rev-vdW-DF2 gives the reaction Co(CH2CHCH2)(CO)3* → Co(CH2CHCH2)(CO)2* + CO* on Co/Si-terminated CoSi(100) precovered with 3.8 CO per nm² (1.56 nm² cell) (remark: this method puts whole depositions too far uphill; an adsorbed state may be short-lived) a reaction energy (each species adsorbed separately) of -1.81 eV.